ScLuBiAlO6 (R3, rhombohedral)
functional: DFT-PBE
lowest q = 0 optical phonon frequency ν_opt (minus sign if imaginary): 108.7 cm-1

Ti5C2N3 (R-3m), -2% biaxial strain in the (0001) plane
functional: DFT (LDA)
DOS within ~0.2 eV of E_F: 0.303 states/eV per atom
strain energy: 15.77 meV/atom
average in-plane normal stress (+ tensile, − compressive): -13.99 GPa

HgBe3S4 (P3m1, trigonal)
functional: SevenNet-0 (machine-learned potential)
G_VRH: 32.07 GPa
E_VRH: 83.13 GPa
elastic stiffness coefficient c11: 103.8 GPa
elastic stiffness coefficient c12: 37.25 GPa
elastic stiffness coefficient c13: 46.97 GPa
elastic stiffness coefficient c33: 155.4 GPa

hexagonal La2O3 (P-3m1)
functional: GW (G0W0 from PBEsol)
calculated lowest direct bandgap: 5.577 eV
experiment: La2O3 (C-form, Ia-3): optical gap = 5.6 eV (film, onset of strong absorption, UV absorption edge)